Calculated properties

δ-RbPbI3 by a fit to the RPA's screening (on r²SCAN's bands) => screening wave vector 1.13 Å⁻¹
orthorhombic Cs2ZrSe3 (cesium zirconium selenide) (Cmcm, no. 63) by a fit to the RPA's screening (on r²SCAN's bands) => screening wave vector 1.13 Å⁻¹
PbZrO4 (P2/c) by a fit to the RPA's screening (on r²SCAN's bands) => screening wave vector 1.37 Å⁻¹
cubic Tl3VS4 (thallium vanadium sulfide) (I-43m, no. 217) by a fit to the RPA's screening (on r²SCAN's bands) => screening wave vector 1.19 Å⁻¹
tetragonal Cu1 In3 Sb2 Te2 (P-4m2, no. 115) by a fit to the RPA's screening (on r²SCAN's bands) => screening wave vector 1.12 Å⁻¹
MgHg2Se3 (Imm2) by a fit to the RPA's screening (on r²SCAN's bands) => screening wave vector 1.14 Å⁻¹
CaBi2Te4 (R-3m) by a fit to the RPA's screening (on r²SCAN's bands) => screening wave vector 1.15 Å⁻¹
delafossite CuGaO2 (R-3m) by a fit to the RPA's screening (on r²SCAN's bands) => screening wave vector 1.41 Å⁻¹
monoclinic CaBi4O9 (calcium bismuth oxide) (P2/c, no. 13) by a fit to the RPA's screening (on r²SCAN's bands) => screening wave vector 1.32 Å⁻¹
sulvanite Cu3NbTe4 by a fit to the RPA's screening (on r²SCAN's bands) => screening wave vector 1.24 Å⁻¹
orthorhombic SrGa2S4 (strontium gallium sulfide) (Cccm, no. 66) by a fit to the RPA's screening (on r²SCAN's bands) => screening wave vector 1.25 Å⁻¹
trigonal B1 La1 O5 Si1 (P3_121, no. 152) by a fit to the RPA's screening (on r²SCAN's bands) => screening wave vector 1.45 Å⁻¹
rhombohedral As1 F6 Ga1 (R-3, no. 148) by a fit to the RPA's screening (on r²SCAN's bands) => screening wave vector 1.37 Å⁻¹
monoclinic Cs1 H1 S3 (P2_1, no. 4) by a fit to the RPA's screening (on r²SCAN's bands) => screening wave vector 1.20 Å⁻¹
triclinic BiNbO4 (bismuth niobium oxide) (P-1, no. 2) by a fit to the RPA's screening (on r²SCAN's bands) => screening wave vector 1.35 Å⁻¹
B3 MgSe by a fit to the RPA's screening (on r²SCAN's bands) => screening wave vector 1.13 Å⁻¹
rhombohedral Ga1 Mg2 O6 Sb1 (R3, no. 146) by a fit to the RPA's screening (on r²SCAN's bands) => screening wave vector 1.45 Å⁻¹
Cd4TeS3 (P-43m) by a fit to the RPA's screening (on r²SCAN's bands) => screening wave vector 1.20 Å⁻¹
TlAlF4 (P4/mmm) by a fit to the RPA's screening (on r²SCAN's bands) => screening wave vector 1.35 Å⁻¹
tetragonal MgHgZn2Se4 (magnesium mercury zinc selenide) (I-42m, no. 121) by a fit to the RPA's screening (on r²SCAN's bands) => screening wave vector 1.18 Å⁻¹
cubic ZnTe (zinc telluride) (F-43m, no. 216) by a fit to the RPA's screening (on r²SCAN's bands) => screening wave vector 1.17 Å⁻¹
TlSe-type TlInTe2 by a fit to the RPA's screening (on r²SCAN's bands) => screening wave vector 1.16 Å⁻¹
tetragonal Hg2 Se4 Si1 (I-42m, no. 121) by a fit to the RPA's screening (on r²SCAN's bands) => screening wave vector 1.18 Å⁻¹
PbGeTeO6 (P312) by a fit to the RPA's screening (on r²SCAN's bands) => screening wave vector 1.36 Å⁻¹